With RS-DDH, we obtain for orthorhombic AsGeSe (Pnna) a calculated smallest direct gap of 2.265 eV.